First-principles data

Crystal; System; Method; Remark; Result
amorphous SiO2 with 4.1 OH/nm²; band of the rock of CH3 bonded to O (4 modes per cell) at the reacting site after the step O-H* + Si(nPr)(OMe)3 → O-Si(nPr)(OMe)2* + MeOH, in-plane cell area of 1.5 nm²; r2SCAN+rVV10; "not checked against measurements; one small patch, and a learned potential made the glass; the product may have lower forms"; surface-normal component of the infrared intensity per cell 18 km/mol
amorphous HfO2 with 6.7 OH per nm²; "reaction O-H* + HfCl4 → O-HfCl3* + HCl at a full inhibitor layer of 2,2,6,6-tetramethyl-3,5-heptanedione (enol) (bound by Hthd + OH* → C11H19O2* + H2O; 1.7 per nm²), 1.19 nm² cell"; r2SCAN+rVV10; "not checked against measurements; a surface atom is drawn up, over an unknown barrier; one patch of a glass that a learned potential made"; overall reaction energy, separated reactants to separated products 0.84 eV
amorphous Al2O3 with 7.2 OH/nm²; "MoO2Cl2 adsorbed on a full inhibitor layer of benzenethiol (bound by PhSH + OH* → C6H5S* + H2O; 2.7 per nm²), lateral cell area 1.11 nm², under 10 Pa of gas"; transition-state theory on optB88-vdW//r2SCAN+rVV10; "not checked against measurements; one patch of a glass that a learned potential made; the slab has a lower form; with estimated vibrations"; log10 θeq of the intact molecule at 400 °C, neglecting reactions -4.9
transfer of an acetylacetonate ligand from Ru(acac)(CO)2* to the Ru(10-15) surface, leaving Ru(CO)2*; acac: acetylacetonate; harmonic transition-state theory on optB88-vdW//rev-vdW-DF2; "the same calculation in rev-vdW-DF2 missed its lab check on barriers; the barrier may be far too high, as the path may not begin at the reactant's lowest pose; DFT didn't follow the whole path"; "log10(k1/s⁻¹), forward step, T = 200 °C 4.4; log10(k1/s⁻¹), forward step, T = 300 °C 5.9; log10(k1/s⁻¹), forward step, T = 400 °C 7.0; lg(k_rev/s⁻¹) at 300 °C, site-normalised, unit coverages 2.2"
F-43m SiGe host with thallium incorporated at 3.12% of the silicon lattice positions (7.3×10²⁰ cm⁻³); periodically doped ordered alloy, neutral impurities, r2SCAN cell parameters from before doping, excluding SOC; DFT (r2SCAN); not checked against measurements; ratio of free-hole concentration to dopant concentration 1
CH3CH(CH3)NCCH2 adsorbed on Si-terminated CoSi2(111); -; optB88-vdW//rev-vdW-DF2; the same calculation in rev-vdW-DF2 missed its lab check on binding energies; "Gibbs adsorption energy within the harmonic approximation at 200 °C and 10 Pa -0.88 eV; Gibbs adsorption energy within the harmonic approximation at 300 °C and 10 Pa -0.57 eV; Gibbs adsorption energy within the harmonic approximation at 400 °C and 10 Pa -0.26 eV"
InGaZnO4 in a low-density amorphous state at 5.53 g/cm³; "O atom (neighbours Ga at 1.89 Å (which has 4 O), Ga at 1.90 Å (4 O), Ga at 1.97 Å (4 O); 3.83 Å from the defect) at an O vacancy (charge +2; the missing O was bonded to 2 In and 1 Ga; nearest metals In at 2.5 Å, Ga at 3.0 Å, In at 3.0 Å, Zn at 3.1 Å and In at 3.3 Å)"; LAK on r2SCAN geometries; "such values missed their lab check; a learned potential made the glass"; "C_Q(¹⁷O) 5.55 MHz; EFG tensor asymmetry 0.08"
a-In–Ga–Zn–O with cation ratio In:Ga:Zn = 3:1:1; "Zn atom (bonded to 4 O; 3.43 Å from the defect) at an O vacancy (charge 0; the missing O was bonded to 2 In and 1 Zn; nearest metals In at 1.7 Å, Zn at 1.8 Å, In at 1.9 Å, In at 3.3 Å and Zn at 3.3 Å)"; DFT (r2SCAN); "not checked against measurements; a learned potential made the glass; it may ionize in a larger cell; includes a lasting rearrangement of the glass; with the core hole its sign may differ"; "initial-state zinc 1s core-electron binding energy minus its mean value in the film without defects -0.24 eV; defect-induced initial-state shift in the Zn 1s binding energy of the same atom -0.08 eV"